Simulation summary

compound	case	theory	remark	Bader partial charge on the aluminum atom [e]	Q_Bader(ligands, total) [e]	outward displacement of the Al atom [angstrom]	minimum bond length of the Al atom to the surface [angstrom]	remaining surface coordination of the Al atom, ligands excluded
amorphous-phase Al2O3, θ(F) = 7.2 nm⁻²	top Al atom (originally bonded to 2 O and 2 F) carrying 3 C2H5 (the surface has 3 F fewer), 1.11 nm² supercell	r2SCAN+rVV10	a state may be metastable; one patch of a glass that a learned potential made; the surface is metastable, as it has a lower form	2.41	-2.31	0.92	1.85	1
α-AlF3(01-12) at the pentacoordinated surface site	top Al atom (originally bonded to 5 F) carrying 3 C2H5 (the surface has 3 F fewer), 1.92 nm² supercell	r2SCAN+rVV10	a state may be metastable	2.40	-2.21	3.39	1.80	1